1. isolated slab with 2 metal-atom layers built from bulk P42/nmc ZrO₂ in the (110) orientation, indices based on a 3.6 × 3.6 × 5.2 Å unit cell, F substituted for 2 O per 26 Å² on each face, 2 F per O removed: r2SCAN on r2SCAN+rVV10 geometries (remark: not checked against measurements; the film left that phase as it relaxed, and what it became depends on the search; the bare film was held to its symmetry) energy change from the bare film (per O replaced by 2 F, taking up HF and giving off H2O, negative if favorable) -3.541 eV
2. Pca2_1 Hf₀.₅Zr₀.₅O₂ (010) slab in vacuum (2 cation layers), polarization along the c axis, alternating Hf/Zr layers, coverage of 2 H₂O per 27 Å² on each surface: r2SCAN on r2SCAN+rVV10 geometries (remark: the same calculation in r2SCAN+rVV10 missed its lab check; rough, as the bare film leaves this phase) energy change from the bare film (per H2O taken up, negative if favorable) -1.543 eV